Computed values

We ran r²SCAN-L on orthorhombic V₃WO₈ in Immm (remark: doubtful: it includes the strain energy of another functional's geometry) and found that its excess enthalpy over a mechanical mixture of P42/mnm VO₂ and P42/mnm WO₂ is -70.05 meV/atom.